Simulation summary

Q: What does DD-PBE0 on HSE06 geometries give for Fe on Si's site in diamond cubic Si (Fd-3m) (charge -1, spin 5/2, about Td symmetry, nucleus: Fe with 4 Si at 2.39 Å, part of the defect and with the most spin) (remark: transition-metal guests' couplings missed their lab check; the orbital term is left out, and may be large)?
A: The isotropic ⁵⁷Fe hyperfine coupling a is -4.69 MHz and the axial ⁵⁷Fe hyperfine coupling b (A∥ = a + 2b) is 0.00 MHz.

Task: estimate the r2SCAN on HSE06 geometries result for Fe on Al's site in α-Al2O3 (R-3c) (charge -2, spin 3/2, about C3 symmetry, nucleus: Fe with 6 O at 2.02 to 2.29 Å, part of the defect and with the most spin) (remark: transition-metal guests' couplings missed their lab check; the orbital term is left out, and may be large).
Answer: isotropic ⁵⁷Fe hyperfine coupling a -15.6 MHz and axial ⁵⁷Fe hyperfine coupling b (A∥ = a + 2b) 1.76 MHz

Task: estimate the PBEsol on HSE06 geometries result for the point defect Fe_Ga in beta-Ga2O3 (charge +1, spin 2, on the Ga site with 6 O at a mean 2.00 Å, about C1 symmetry, nucleus: Fe with 6 O at 1.84 to 2.16 Å, part of the defect and with the most spin) (remark: transition-metal guests' couplings missed their lab check; the ground state is unsure; the orbital term is left out, and may be large).
Answer: isotropic ⁵⁷Fe hyperfine coupling a -14.0 MHz and axial ⁵⁷Fe hyperfine coupling b (A∥ = a + 2b) 4.16 MHz

Task: estimate the HSE06 result for the point defect Fe_Si in beta-Si3N4 (charge -1, spin 5/2, about Cs symmetry, nucleus: Fe with 4 N at 1.89 to 1.90 Å, part of the defect and with the most spin) (remark: transition-metal guests' couplings missed their lab check; the orbital term is left out, and may be large).
Answer: isotropic ⁵⁷Fe hyperfine coupling a -15.1 MHz and axial ⁵⁷Fe hyperfine coupling b (A∥ = a + 2b) 0.23 MHz